Simulation summary

We ran r2SCAN+rVV10 on a neutral P-site vacancy in As$_{7}$In$_{8}$P (F$\bar{4}$3m, cubic) (P-rich limit) and found that its formation energy E$_{f}$ is 2.8 eV.

We ran r2SCAN on a neutral Cr-site vacancy in As$_{2}$Ba$_{3}$Cr$_{2}$O$_{5}$Sc$_{2}$ (I4/mmm, tetragonal) (Cr-rich limit) and found that its formation energy E$_{f}$ is 1.2 eV.

We ran r2SCAN on a neutral O vacancy in cubic BaSnO3 (Pm-3m) (O-rich) and found that its formation energy E$_{f}$ is 4.4 eV.

We ran r2SCAN on a neutral Ta-site vacancy in TiAl3-type Pd$_{3}$Ta (Ta-rich limit) and found that its formation energy E$_{f}$ is 2.7 eV.

We ran r2SCAN on a neutral Ba vacancy in BaLaGaO4 (P212121) (Ba-rich) and found that its formation energy E$_{f}$ is 9.1 eV.

When a neutral O-site vacancy in In$_{6}$O$_{12}$W (R$\bar{3}$, rhombohedral) (Wyckoff position 18f (0.02, 0.22, 0.39), in the O-rich limit) is calculated with r2SCAN, the formation energy E$_{f}$ is 4.0 eV.

When a neutral Pt-site vacancy in Cu3Au-type Cu$_{3}$Pt (Pt-rich limit) is calculated with r2SCAN, the formation energy E$_{f}$ is 2.0 eV.

We ran r2SCAN on a neutral Ga-site vacancy in corundum-type Ga$_{2}$O$_{3}$ (Ga-rich limit) and found that its formation energy E$_{f}$ is 9.7 eV.

When a neutral S vacancy in Ag2AlBS4 (I-4) (S-rich) is calculated with r2SCAN, the formation energy E$_{f}$ is 2.6 eV.

When a neutral B vacancy in CeB2C2 (P4/mbm) (B-rich) is calculated with r2SCAN, the formation energy E$_{f}$ is 2.8 eV.

When a neutral Ge-site vacancy in GeNiSr (Pnma, orthorhombic) (Ge-rich limit) is calculated with r2SCAN, the formation energy E$_{f}$ is 2.8 eV.

When a neutral O-site vacancy in gillespite-type CrO$_{10}$Si$_{4}$Sr (Wyckoff position 8f (0.54, 0.46, 0.25), in the O-rich limit) is calculated with r2SCAN+U, the formation energy E$_{f}$ is 5.7 eV.